{"compound": "In2O3 in the amorphous state", "system": "O atom (bonded to 4 In; to 3 In without the defect; 2.40 Å from the defect) at an O vacancy (charge +2; the missing O was bonded to 3 In; nearest metals In at 2.0 Å, In at 2.1 Å, In at 2.2 Å, In at 3.4 Å and In at 3.6 Å)", "method": "r2SCAN", "remark": "such values missed their lab check; a learned potential made the glass", "¹⁷O quadrupolar coupling constant C_Q [MHz]": 4.51, "asymmetry parameter η of the electric field gradient tensor": 0.20}
{"compound": "amorphous In-Ga-Zn-O (In:Ga:Zn = 1:3:2)", "system": "O atom (neighbours Ga at 1.78 Å (which has 4 O), Zn at 1.91 Å (5 O), Zn at 1.93 Å (3 O); 2.75 Å from the defect) at an O vacancy holding one H (charge -1; as H on metal; the missing O was bonded to 2 Ga and 1 Zn; nearest metals Ga at 1.5 Å, Ga at 1.7 Å, Zn at 2.3 Å, Ga at 3.2 Å and Ga at 3.3 Å)", "method": "r2SCAN ΔSCF", "remark": "not checked against measurements; a learned potential made the glass; metals trap two of the electrons, and in HSE06 such forms are almost never as stable as charge +1; without the cell's charged background, about 0.2 eV higher per unit of positive charge", "oxygen 1s core-level binding energy minus its mean value in the film without defects [eV]": -0.47}
{"compound": "unsupported ultrathin film of rutile-phase TiO2 (P42/mnm) consisting of 6 cation planes parallel to (110)", "system": "bare 2×1 supercell of 38 Å² with 1 Ge substituting for Ti, dopants in cation layer 2 from the surface", "method": "PBEsol on r2SCAN+rVV10 geometries", "remark": "the same calculation in r2SCAN+rVV10 missed its lab check", "Ge segregation energy relative to the film center, negative when favorable [eV per Ge]": -0.011}
{"compound": "Al3Sc", "space_group": "Pm-3m", "system": "K on Sc's site", "method": "r2SCAN", "remark": "not checked against measurements", "solution energy of K relative to bulk K and bulk Sc [eV]": 4.21}
{"compound": "rock-salt MgO with 2 Sc for Mg and 1 Mg vacancy in 16 formula units", "system": "lowest arrangement found, stress-free, space group Fmm2, pseudocubic axes a ≤ b ≤ c", "method": "PBEsol on r2SCAN+rVV10 geometries", "remark": "not checked against measurements", "average Born effective charge of O along the a axis [e]": -2.07, "mean Born charge of oxygen in the b direction [e]": -2.07, "average dynamical effective charge of oxygen in the c direction [e]": -2.06}
{"compound": "elementary step N2H4* → NH2NH* + H* on CH3-covered Ru(0001) with 5.9 preadsorbed CH3 per nm²", "system": "1.02 nm² cell", "method": "optB88-vdW//rev-vdW-DF2", "remark": "the same calculation in rev-vdW-DF2 missed its lab check on clean surfaces' barriers", "reaction barrier measured from the adsorbed reactant [eV]": 0.84, "E_TS − E(separately adsorbed products) [eV]": 1.48, "E_TS(covered) − E_TS(clean), both relative to the gas phase [eV]": 0.26}
{"compound": "P diffusion along the Σ5 (001) twist grain boundary in fcc Ir", "method": "RPBE", "remark": "the same calculation in r2SCAN missed its lab check", "excess energy of P on a substitutional site over the most favorable P configuration there [eV]": 0.00, "relative energy of the substitutional P–vacancy pair on Ir sites, referenced to the most stable P state there [eV]": 0.58, "energy difference between the P interstitial or interstitialcy and the most stable state of P there [eV]": 0.28}
{"compound": "Ta2N (ditantalum nitride)", "space_group": "P-31m, trigonal", "system": "Cr diffusion by exchange with a vacancy, Ta-substitutional, in a pair with V_Ta, rich limits at Δμ_i = 0 or zero vacancy formation energy, whichever is reached first, without other compounds", "method": "PBEsol on r2SCAN geometries", "remark": "the same calculation in r2SCAN missed its lab check; diffusion in real samples may be far faster", "activation energy of diffusion with equilibrium vacancies, Ta-rich [eV]": 5.57, "activation energy of diffusion with equilibrium vacancies, N-rich [eV]": 3.99}
{"compound": "ordered Mg0.25Zn0.75Se", "space_group": "P-43m, cubic", "system": "Mg-site Rh, ordered phase of the alloy", "method": "DD-RSH-CAM", "lower limit of the stable charge states [e]": -1}
{"compound": "gas-phase dissociative ionization e⁻ + Pd(MeCp)(allyl) → Pd(allyl) + MeCp⁺ + 2 e⁻", "method": "B2GP-PLYP-D3(BJ)//ωB97X-D3(BJ)", "remark": "not checked against measurements; a ground state's spin is unsure", "0 K thermochemical threshold energy [eV]": 11.30}
{"compound": "copper at the coincidence interface joining Ir(111) to bcc Ta(110)", "system": "1 solute per 0.77 nm², 6:5 surface unit cell match, twist angle 19.5°, Ta strain 0.8% and -1.3%", "method": "r2SCAN", "remark": "not checked against measurements; an idealized interface, with no sites tried inside the Ta; the conductor would break within itself first", "E_seg^FS (solute on the Ta fracture surface vs. substitutional in bulk Ir, negative if bound) [eV]": -0.44}
{"compound": "adsorbate-free Ta (110) facet", "system": "Ti atom (in Cl2Ti; bonded to 2 Cl, and to 3 Ta of the surface) of the adsorbed product of the step TiCl3* → TiCl2* + Cl* (earlier: TiCl4 dissociates at its bond to Cl), at a coverage of 0.81/nm²", "method": "r2SCAN on r2SCAN+rVV10 geometries", "remark": "may be in another magnetic state; the product may have lower forms", "Ti Bader charge (ground state) [e]": 0.93, "m_spin at the Ti site (ground state) [μB]": 0.08}
{"compound": "(110)-oriented Si with an otherwise H-saturated surface", "system": "reaction GeCl3* + H* → GeCl2* + HCl(g) (elimination from an adsorbed fragment; the group's Cl leaves with the other site's H) at two bonded surface atoms (Si-GeCl3 and Si-H), simulation cell of area 1.25 nm²", "method": "r2SCAN+rVV10", "difference in surface-normal dipole per cell, reacted surface without any gaseous product minus the step's starting surface (positive towards the vacuum) [e Å]": 0.08}
{"compound": "zinc-blende ZnSe", "system": "Li–N defect pair (Li_Zn–N_Se), lowest-energy configuration for each charge state", "method": "r2SCAN", "remark": "the pair may not be bound; not checked against measurements", "trace of the relaxation volume tensor for q = -2, E_F at the VBM [Å^3]": -26.2, "V_rel (q = -2, E_F = CBM) [Å^3]": -47.2, "strain derivative of the defect formation energy, dE_f/dε, for biaxial tension in the (001) plane, q = -2, E_F at the VBM [meV/%]": 88, "strain sensitivity of the defect formation energy under [110] uniaxial tensile stress, signed minimum over orientations (q = -2, Fermi level at VBM) [meV/%]": 39, "formation energy change per unit tensile strain under [110] uniaxial stress, highest value over orientations, q = -2, E_F at the valence band maximum [meV/%]": 50}
{"compound": "Si3H8(ads) → SiH3SiHSiH3(ads) + H(ads) on WSi2(112) (tetragonal, Si termination, O precoverage 12.9 nm⁻²)", "system": "A = 1.24 nm²", "method": "rev-vdW-DF2", "remark": "this method missed its lab check on clean surfaces' barriers; the surface itself rearranges; may include a further rebuilding of the surface", "E_TS − E(separately adsorbed products) [eV]": 1.44, "transition-state energy relative to the gas-phase reactant [eV]": 0.43}
{"compound": "amorphous gallium-zinc oxide (2:1 Ga:Zn)", "system": "O atom (bonded to 2 Ga and 1 Zn; 3.11 Å from the defect) at interstitial H (charge +1; as a hydroxyl; nearest metals Zn at 2.3 Å, Ga at 2.4 Å, Zn at 2.8 Å, Ga at 3.0 Å and Ga at 3.1 Å)", "method": "LAK on r2SCAN geometries", "remark": "such values missed their lab check; a learned potential made the glass", "¹⁷O quadrupolar coupling constant C_Q [MHz]": 4.97}
{"compound": "amorphous HfO2 on monolayer WSe2", "system": "W atom (bonded to 5 Se at 2.47 to 2.52 Å; 2.9 Å from the defect's centre; 3.0 Å into the monolayer WSe2 from the other interface) at a Se vacancy with added 2 F (charge -1; spin moment 1 μB; 1.3 Å into the monolayer WSe2 from the interface) in a stack", "method": "r2SCAN ΔSCF on HSE06+D3(BJ) geometries", "remark": "atoms' shifts narrowly missed their lab check; one small model of the interface; the mean of any spin-split line", "defect-induced shift in the W 4f binding energy of the same atom [eV]": -0.50}
{"compound": "amorphous In-Ga-Zn-O (In:Ga:Zn = 4:2:3)", "system": "Zn atom (bonded to 3 O and 1 H; to 4 O without the defect; 1.59 Å from the defect) at an O vacancy holding one H (charge -1; as H on metal; the missing O was bonded to 1 In, 1 Ga and 2 Zn; nearest metals Zn at 1.6 Å, Ga at 1.7 Å, Zn at 2.0 Å, In at 2.6 Å and Zn at 3.2 Å)", "method": "r2SCAN", "remark": "not checked against measurements; a learned potential made the glass; it may ionize in a larger cell; metals trap two of the electrons, and in HSE06 such forms are almost never as stable as charge +1; without the cell's charged background, about 0.2 eV higher per unit of positive charge; with the core hole its sign may differ", "initial-state ΔBE(Zn 1s) vs. the Zn mean in the defect-free film [eV]": 0.62, "Zn 1s binding energy shift without final-state effects, relative to the same atom in the absence of the defect [eV]": 0.72}
{"compound": "the aqueous cleavage of the Si-Ge bond of Si(OH)2F-GeH3 (a cluster model of SiGe) by F⁻", "system": "3 further explicit waters, etchant at 1 mol/L, associative path", "method": "ωB97M-V/SMD//B3LYP-D4", "remark": "this method missed its lab check", "relative electronic energy of the pre-reactive complex (separated reactants set to zero) [kJ mol⁻¹]": -62.4, "electronic energy of the first transition state (Si-F bond formation) relative to the separated reactants [kJ mol⁻¹]": -48.0, "electronic energy of intermediate 1 (adduct) referenced to the infinitely separated reactants [kJ mol⁻¹]": -77.4, "electronic energy of the second transition state (Si–Ge bond breaking) with respect to the isolated reactants [kJ mol⁻¹]": -37.3, "electronic energy of the bond-cleaved second intermediate (new substituent at the center) measured from the reactants at infinite separation [kJ mol⁻¹]": -58.3, "electronic energy of the third transition state (hydrogen transfer) with respect to the separated reactants [kJ mol⁻¹]": -44.3}
{"compound": "amorphous In-Ga-Zn-O (In:Ga:Zn = 1:3:6)", "system": "Zn atom (bonded to 4 O; 2.65 Å from the defect) at interstitial H (charge -1; as a hydroxyl; nearest metals Zn at 2.6 Å, Zn at 2.6 Å, Zn at 2.6 Å, Ga at 2.7 Å and Zn at 2.7 Å)", "method": "r2SCAN", "remark": "not checked against measurements; a learned potential made the glass; metals trap two of the electrons, and in HSE06 such forms are almost never as stable as charge +1; includes a lasting rearrangement of the glass; without the cell's charged background, about 0.2 eV higher per unit of positive charge; with the core hole its sign may differ", "initial-state ΔBE(Zn 1s) vs. the Zn mean in the defect-free film [eV]": 0.01, "Zn 1s binding energy shift without final-state effects, relative to the same atom in the absence of the defect [eV]": -0.16}
{"compound": "gaseous V(tBu)Cl3", "system": "name: (tert-butyl)trichlorovanadium", "method": "G0W0@ωB97X-D3(BJ)//ωB97X-D3(BJ)", "remark": "not checked against measurements", "electron binding energy of occupied level 13, numbered downward from the highest with degenerate levels taken together [eV]": 13.3, "electron binding energy of occupied level 14, numbered downward from the highest with degenerate levels taken together [eV]": 13.4, "electron binding energy of occupied level 15, numbered downward from the highest with degenerate levels taken together [eV]": 14.1, "electron binding energy of occupied level 16, numbered downward from the highest with degenerate levels taken together [eV]": 14.6, "electron binding energy of occupied level 17, numbered downward from the highest with degenerate levels taken together [eV]": 15.1, "electron binding energy of occupied level 18, numbered downward from the highest with degenerate levels taken together [eV]": 16.2}
{"compound": "reaction Ru(EtCp)* → Ru* + (EtCp)* on Al/Ru-terminated RuAl(110)", "method": "rev-vdW-DF2", "remark": "DFT didn't follow the whole path", "Ru-C bond length in the transition state (breaking bond) [Å]": 2.27, "ν_imag of the transition state (magnitude, slab frozen) [cm^-1]": 64, "net Bader charge of the adsorbate at the transition state [e]": -0.76, "change in forward activation energy on including zero-point energy [eV]": -0.06}
{"compound": "adsorbed cyclo[CH2CH2CH2CH2CH] on the Al-terminated NiAl(100) surface", "method": "r2SCAN+rVV10//rev-vdW-DF2", "remark": "the same calculation in rev-vdW-DF2 missed its lab check", "formation energy referenced to gas-phase CH4 and H2 [eV]": 3.40}
{"compound": "adsorbate-free Mo (110) facet", "system": "O atom (in Cl3OW; bonded to W, and to Mo of the surface) of reacted WOCl4 (split into Cl3OW (on Mo) and Cl (on Mo)), at a coverage of 0.89/nm²", "method": "r2SCAN+rVV10", "remark": "other products may be lower", "length of the O–W bond [Å]": 1.82, "O–Mo bond length to the surface [Å]": 2.01, "vertical distance above the highest heavy atom of the adsorbate-free surface [Å]": 2.1}